Computed values

* cubic silicon [#227], (111) cleavage through a layer of substitutional Ge on Si sites, 1 Ge per 4 primitive in-plane unit cells (planar density 1.95 × 10¹⁴ cm⁻²), electrically neutral cell, fracture plane between layers initially 2.36 Å apart: PBEsol on rescaled r2SCAN geometries (remark: not checked against measurements; may depend on the slab's thickness; less certain, as the guest may lift the face's reconstruction) E<sub>seg</sub> per Ge atom (bulk → relaxed cleavage surface, negative values weaken cohesion) -0.24 eV, relative shift of the relaxed separation work from the pure-crystal value -2.7 %, relaxed work of separation W<sub>sep</sub> (both surfaces combined) 2.76 J/m2